We ran DFT-r2SCAN on orthorhombic TaPr₃O₇ (Cmcm) and found that its hole eff. mass (b direction) is 1.0 m0, its hole mass along the a-axis is 2.5 m0 and its hole effective mass along the c axis is 5.3 m0. We ran r2SCAN+rVV10 on CsAgNpSe3 (Cmcm) and found that its hole mass along the a-axis is 0.83 m0, its hole effective mass along the c axis is 1.1 m0 and its hole eff. mass (b direction) is 25 m0.